{"formula": "interstitial Ga near the a-HfO₂/a-InGaZn₄O₇ interface", "case": "5.0 Å into the amorphous HfO2 from interface 1, bonded to 6 O at charge +3", "xc": "HSE06", "remark": "one site in one model; shallow levels aren't counted", "charge state stable throughout the band gap of amorphous InGaZn₄O₇ [e]": 3}